Q: What does r²SCAN on HSE06 geometries give for a Mn-on-B substitution in zinc-blende BN (charge +1, spin 1/2, about D2d symmetry, nucleus: B with 4 N at 1.54 to 1.57 Å, 2.62 Å from the atom with the most spin, mean of 8 alike)?
A: The quadrupole coupling eQVzz/h of ¹¹B is -0.38 MHz and the net spin on the atom (in its Voronoi cell) is 0.003 electrons.